A Pt substitutional on Pd in PdSrSi (P213, cubic) (substituted fraction x = 1/16) was studied in HSE06 hybrid DFT, where its density of states within about 0.4 eV of the Fermi energy equals 0.229 states/eV per atom.

Within DFT (PBEsol), Sc5Bi4Te (I4/m) is found to have a mean atomic volume of 25.8 Å³ per atom.

Within optB86b-vdW, Y3Ru2Al9 (Immm) is found to have a density of states within about 0.4 eV of the Fermi energy of 0.414 states/eV per atom.

Al2Ti(010) (Pmmn, orthorhombic) (9.4 Å slab) was studied in r2SCAN meta-GGA, where its surface energy equals 1.65 J/m^2.

Ga3PdIr2(101) (P4/mmm, tetragonal) (11.2 Å slab) was studied in r2SCAN meta-GGA, where its E_vac − E_F equals 4.31 eV.

Within TM, VTiO4 (I41md, tetragonal) is found to have a density of states within about 0.4 eV of the Fermi energy of 0.284 states/eV per atom, a spin polarization near the Fermi level of 96.41 % and a largest single-site spin moment (m_max) of 0.991 Bohr magnetons.

Within HISS, ordered Mg0.4Zn0.6S(100) (Imm2, orthorhombic) (3.9 Å slab) is found to have an electron affinity (EA) of 2.77 eV.

Within DFT (PBEsol), Cr3W (Fm-3m, cubic) (remark: doubtful) is found to have an average Fermi velocity of 3.111 10⁵ m/s.